Ba₃AsPO₈ [R3m, #160], +1.5% uniaxial strain along [0001] by r²SCAN → mean transverse strain -0.405 %